| compound | symmetry | case | functional | remark | relaxed work of separation W_sep (both surfaces combined) [J/m²] |
|---|---|---|---|---|---|
| Au | Fm-3m | (111) cleavage through a layer of substitutional In on Au sites, 3.39 In per nm² or 1 per 4 primitive cells of the plane, neutral cell, cut between atomic planes 2.38 Å apart | r2SCAN+rVV10 on r2SCAN geometries | not checked against measurements | 2.11 |